Computed values

| Crystal | Case | Method | Remark | Stable charge state q at E_F = E_V (Si0.25Ge0.75) [e] | Charge state with the lowest formation energy for E_F at the CBM of Si0.25Ge0.75 [e] |
|---|---|---|---|---|---|
| Ge dangling bond (backed by two Ge and one Si) with N in place of the Ge near the interface of SiO2 on relaxed Si0.25Ge0.75(001) | 0.5 Å from interface 2 on the Si0.25Ge0.75 side | HSE | one site in one model; shallow levels aren't counted | 0.00 | -2 |